Computed values

At the PBEsol on HSE06 geometries level, substitutional Cr on the Zr site in baddeleyite (ZrO2) (charge -2, spin 2, about C1 symmetry, nucleus: O with 1 Cr at 2.12 Å and 3 Zr at 2.14 to 2.25 Å, 2.12 Å from the atom with the most spin) shows an isotropic ¹⁷O hyperfine constant A_iso of 0.91 MHz, an A_dip(¹⁷O) (A∥ = A_iso + 2A_dip) of -0.79 MHz, a CQ(¹⁷O) of -1.14 MHz and a site spin magnetisation (Voronoi-cell integration) of 0.027 electrons.
At the DD-PBE0 on HSE06 geometries level, a defect pair of substitutional F on the O site and substitutional N on the O site in corundum (Al2O3) (charge +1, spin 1/2, about C1 symmetry, nucleus: O with 4 Al at 1.85 to 2.02 Å, 2.64 Å from the atom with the most spin) shows an isotropic ¹⁷O hyperfine constant A_iso of -14.9 MHz, an A_dip(¹⁷O) (A∥ = A_iso + 2A_dip) of -6.37 MHz, a CQ(¹⁷O) of 2.50 MHz and a site spin magnetisation (Voronoi-cell integration) of 0.036 electrons.
According to PBEsol on HSE06 geometries, a defect pair of substitutional Nb on the Hf site and substitutional Sr on the Hf site in m-HfO2 (charge -2, spin 1/2, about C1 symmetry, nucleus: O with 1 Nb at 2.04 Å and 2 Hf at 2.06 to 2.12 Å, 2.04 Å from the atom with the most spin) has an isotropic ¹⁷O hyperfine constant A_iso of 3.59 MHz, an A_dip(¹⁷O) (A∥ = A_iso + 2A_dip) of -3.55 MHz and a site spin magnetisation (Voronoi-cell integration) of 0.037 electrons.
At the PBEsol on HSE06 geometries level, substitutional Re on the Ga site in β-Ga2O3 (charge +2, spin 1, on the Ga site with 6 O at a mean 2.00 Å, about C1 symmetry, nucleus: O with 2 Ga at 1.87 to 2.01 Å and 1 Re at 1.98 Å, 1.98 Å from the atom with the most spin) shows an isotropic ¹⁷O hyperfine constant A_iso of -3.01 MHz, an A_dip(¹⁷O) (A∥ = A_iso + 2A_dip) of -6.66 MHz, a CQ(¹⁷O) of 4.69 MHz and a site spin magnetisation (Voronoi-cell integration) of 0.151 electrons.